| crystal | system | functional | remark | log_10 k(300 °C) for barrier crossing by the adsorbed reactant (k in s⁻¹) | log_10 k(400 °C) for barrier crossing by the adsorbed reactant (k in s⁻¹) |
|---|---|---|---|---|---|
| OH-covered a-SiO2 with 4.1 OH sites per nm² | reaction (O)2BCl* + H2O → (O)2B(OH)* + HCl (co-reactant's ligand exchange; following O-H* + BCl3 → O-BCl2* + HCl and then O-H* + O-BCl2* → (O)2BCl* + HCl; the grafted B is bonded to two O of the surface), slab area 1.45 nm² per cell | transition-state theory on r²SCAN+rVV10 | this method missed its lab check on barriers; one patch of a glass that a learned potential made | 9.7 | 10.1 |